[DFT (PBE)] ordered CdS0.5Se0.5 (space group P-4m2, tetragonal) (remark: without LO-TO splitting): highest-frequency Γ mode without LO–TO splitting = 236 cm-1
[DFT (PBEsol)] ordered RuGe0.25Si0.75 (space group R3, rhombohedral): calculated Eg^dir = 0.276 eV
[DFT (PBE)] SrSnSe2 (space group P4/mmm): energy difference ΔE with respect to the R-3m ordered configuration = -38.15 meV per atom
[DFT (PBE)] ordered In0.25Al0.75N (space group P3m1, trigonal): atomic volume = 11.9 Å³/atom
[DFT-LDA] Pb4S2SeTe (space group Cmmm) (remark: doubtful: it includes the strain energy of another functional's geometry): formation enthalpy = -0.48 eV per atom
[AM05] NbOSe (space group Cmmm, orthorhombic): formation enthalpy = -1.51 eV per atom
[TPSS] HfZr2TaSe8 (space group C2/m) (remark: doubtful: it includes the strain energy of another functional's geometry): formation enthalpy = -1.22 eV per atom
[PBE0@PBE] Ga2AlPAs2 (space group I-4m2, tetragonal): calculated Eg^dir = 2.769 eV